## SiBi4Te7 (P-3m1), Pb substituting for Bi (site 1 of 2), 1 in 16
HSE06 results
remark: doubtful: it includes the strain energy of another functional's geometry
substitution energy: 0.1 eV